First-principles data

At the r²SCAN+rVV10 level, the band of the O-H stretch of weakly hydrogen-bonded OH bonded to Si (the higher in wavenumber of 2 such; 2 modes per cell) at the reacting site before the step O-H* + Hf(NEtMe)4 → O-Hf(NEtMe)3* + HNEtMe on SiO2(101) (α-cristobalite, 4.9 single silanols/nm²) (cell area 1.6 nm²) (remark: not checked against measurements) shows a surface-normal component of the infrared intensity per cell of 8.9 km/mol. At the rev-vdW-DF2 level, the band of the scissor of SiH2 bonded to two Si (one mode per cell) at the reacting site after the step Si2H6(g) → Si2H5* + H* (at two neighbouring top atoms (bare Si and bare Si)) on otherwise hydrogen-terminated Si(111) surface (cell area 1.2 nm²) (remark: not checked against measurements; the product may have lower forms) shows a surface-normal component of the infrared intensity per cell of 6.1 km/mol. At the r²SCAN+rVV10 level, the band of the bend of OH bonded to two Hf (the 2nd highest in wavenumber of 3 such; one mode per cell) at the reacting site after the step N-H* + MoO2Cl2 → N-MoO2Cl* + HCl on aminated monoclinic HfO2(001) with surface densities of 3.8 bridging NH2/nm² and 3.8 bridging OH/nm² (cell area 1.1 nm²) (remark: not checked against measurements; the product may have lower forms) shows a surface-normal component of the infrared intensity per cell of 0.1 km/mol. At the DFT-PBEsol level, the band of the rock of CH3 bonded to N (mixed with the antisymmetric N-C stretch of CH3 bonded to N; the 2nd highest in wavenumber of 3 such; 2 modes per cell) at the reacting site after the step N-H* + HfCp(NMe2)3 → N-Hf(C5H5)(NMe2)2* + HNMe2 on β-Si3N4(0001) with 6.0 NH2 and 6.0 NH per nm² (1.5 nm² cell) (remark: not checked against measurements; the product may have lower forms; rough, from few k-points) shows an absolute IR intensity A per cell (E ∥ surface, both directions summed) of 4.9 km/mol. At the r²SCAN+rVV10 level, the band of the bend of OH bonded to Ga and In (mixed with the scissor of SiH2 bonded to two O; the 2nd highest in wavenumber of 5 such; one mode per cell) at the reacting site after the step O-SiH2(NEt2)* + H2O → O-SiH2(OH)* + HNEt2 (earlier: SiH2(NEt2)2 binds at O-H and loses NEt2 as HNEt2) on amorphous InGaZnO4 with 6.9 OH per nm² (1.2 nm² cell) (remark: not checked against measurements; one small patch, and a learned potential made the glass; the product may have lower forms) shows a surface-normal component of the infrared intensity per cell of 1.3 km/mol.